Q: What does PET-OMAD-S (machine-learned potential) give for a sheet of 2H-WTe2 (P63/mmc) (1 layer) (remark: doubtful: it includes the strain energy of another functional's geometry)?
A: The E_f is -0.03 eV/atom.

Q: What does r2SCAN give for a substitutional zinc impurity at the aluminum site (next to 1 As, 1 P and 2 Sb) in GaAl5P2As3Sb (Cm, #8) (doped with 10% zinc)?
A: The unit-cell parameter a is 14.99 Å, the lattice parameter b is 3.940 Å, the cell length c is 9.655 Å, the average distance from the dopant site to its 4 nearest neighbors is 2.496 Å and the per-atom volume change ΔV/V0 is -0.693 %.